splitting of Al(C$_2$H$_5$)$_2$* into Al(C$_2$H$_5$)* + C$_2$H$_5$* on the mixed aluminum/nickel-terminated NiAl(110) surface
functional: RPBE//rev-vdW-DF2
remark: this method puts whole depositions too far uphill
reaction energy (each species adsorbed separately): 0.27 eV

the (10-14) twin boundary in WC-type MoP
functional: r2SCAN
remark: not checked against measurements; a lower structure may exist
grain boundary energy: 1.657 J/m²
excess volume per area: 0.35 Å

Zr2Si (I4/mcm), r2SCAN structure
functional: HSE06
ballistic conductance per area (across the (001) plane): 0.511 ×10¹⁵ S/m²
ballistic conductance per area (across the (100) plane): 0.270 ×10¹⁵ S/m²
ballistic conductance per area (across the (110) plane): 0.271 ×10¹⁵ S/m²
ballistic conductance per area (across the (101) plane): 0.444 ×10¹⁵ S/m²
ballistic conductance per area (across the (111) plane): 0.405 ×10¹⁵ S/m²

single Hf atom adsorbed on a suspended 2H-MoTe$_2$ monolayer
functional: rev-vdW-DF2
remark: the same atoms are lower as another defect; not checked against measurements
binding energy of the free neutral atom to the sheet (positive if bound): 1.93 eV

the gas-phase ion-pair formation e⁻ + Co(allyl)(CO)2 → Co(CO)2⁺ + allyl⁻ + e⁻
functional: ωB97M-V//ωB97X-D3(BJ)
remark: not checked against measurements; far from the other functionals
thermochemical threshold energy at 0 K: 8.55 eV

amorphous InGaZnO4 of low density (4.75 g/cm³), In atom (with a share of the trapped electrons; neighbours O at 2.01, 2.18 and 2.21 Å; nearest metal In at 2.77 Å; 2.19 Å from the defect) at an O vacancy (charge 0; the missing O was bonded to 2 In and 1 Zn; nearest metals In at 2.1 Å, In at 2.2 Å, Zn at 2.5 Å, Zn at 2.8 Å and Zn at 3.6 Å)
functional: r2SCAN
remark: such values missed their lab check, which had only other elements; a learned potential made the glass
quadrupole coupling C_Q of ¹¹⁵In: -377 MHz
field-gradient asymmetry η: 0.78

h-boron nitride, Al incorporated on the B sublattice (AlB), at the measured lattice, charge 0, atom: N with 2 B at 1.41 Å and 1 Al at 1.75 Å, 1.7 Å from the defect
functional: r2SCAN ΔSCF
remark: such values missed their lab check
core-level N 1s binding-energy shift (relative to the perfect crystal): -1.28 eV
initial-state part of the N 1s shift (relative to the perfect crystal): -1.27 eV
final-state (screening) part of the N 1s shift (relative to the perfect crystal): -0.01 eV

SiMe3(OMe) adsorbed on amorphous SiO2 with 2.1 OSiMe3 and 2.1 OH per nm², intact molecule, surface coverage 0.69 nm^-2
functional: ωB97M-V//r2SCAN+rVV10
remark: not checked against measurements; one small patch, and a learned potential made the glass
adsorption energy (negative if bound): -0.79 eV

unimolecular decomposition of ReOF(g) to ReO(g) and F(g)
functional: ωB97M-V//ωB97X-D3(BJ)
remark: not checked against measurements; a ground state's spin is unsure; lacks the spin-orbit correction
bond dissociation energy at 0 K: 5.90 eV

(111) surface of CaF$_2$, reaction Ca* + F* + HBr(g) → CaBr* + HF(g) at a top Ca atom (originally bonded to 7 F), periodic surface cell, 1.52 nm² in area
functional: ωB97M-V//r2SCAN+rVV10
remark: not checked against measurements
reaction energy of the ligand's uptake: -0.28 eV

Cl_i in a-In-Ga-O (In:Ga = 1:2), where the charge -1 state is a chloride ion with Cl bound to one Ga at 2.47 Å and one In at 2.50 Å, Fermi energy at the conduction band edge, relative to half a Cl$_2$ molecule
functional: HISS
remark: a learned potential made the glass; not checked against measurements; one site in one model
formation energy (charge -1): -0.92 eV

polar orthorhombic (Pca21) HfO2 with La on 6.25% of the cation sites and Nb on 6.25% of the cation sites, (001) film at +2% biaxial strain, one quasi-random Hf28La2Nb2O64 cell
functional: r2SCAN+rVV10
mean Born effective charge of La: 4.30 e
mean Born effective charge of Hf: 5.23 e
mean Born effective charge of Nb: 6.12 e
mean Born effective charge of O: -2.61 e

amorphous HfO$_2$ with 6.7 OH/nm², reaction aniline → aniline* (which only swaps a proton with the surface), in-plane cell area 1.19 nm², pressure of the gas 10 Pa
functional: transition-state theory on r2SCAN+rVV10
remark: this method missed its lab check on sticking probabilities; one patch of a glass that a learned potential made; other bonds change too; the saddle may be that of another motion; the step only swaps a proton, and leaves the molecule whole; with estimated vibrations
log10 of the reverse rate constant in s⁻¹ (250 °C): 2.0

cubic Ir (iridium) (Fm-3m, cubic), hydrogen displaced off-center from the iridium lattice site
functional: PBEsol
remark: not checked against measurements
formation energy relative to that of H's most stable site: 0.85 eV

Al(N(CH$_3$)$_2$)2F on Al/Co-terminated CoAl(110)
functional: rev-vdW-DF2
remark: this method missed its lab check on binding energies
harmonic free energy of adsorption at 10 Pa (200 °C): -1.03 eV
harmonic free energy of adsorption at 10 Pa (300 °C): -0.72 eV
harmonic free energy of adsorption at 10 Pa (400 °C): -0.41 eV

face-centered cubic gold, Sb on a lattice site (SbAu)
functional: RPBE
remark: the same calculation in PBEsol missed its lab check
isotropic principal value of the elastic dipole (positive if it expands the crystal): 5.6 eV